Computed values

amorphous SiO2 with 4.1 OH per nm², reaction O-[C3H9Si]* + Zr(NMe2)4 → O-Zr(NMe2)3* + [C3H9Si]NMe2 (Zr(NMe2)4 = tetrakis(dimethylamido)zirconium) at a full inhibitor layer of (dimethylamino)trimethylsilane (bound by SiMe3(NMe2) + H* → SiC3H9* + C2H7N; 2.8 per nm²), less one molecule per cell,, 1.45 nm² cell by HSE06-D3(BJ)//r2SCAN+rVV10 (remark: not checked against measurements; one patch of a glass that a learned potential made; the slab has a lower form) => ΔE$_{TS}$ (vs. separated reactants) 1.58 eV, transition-state energy relative to the adsorbed state 2.43 eV, final-state energy with products adsorbed, relative to reactants at infinite separation 0.19 eV, ΔE$_{r}$ for non-interacting reactants going to non-interacting products -0.59 eV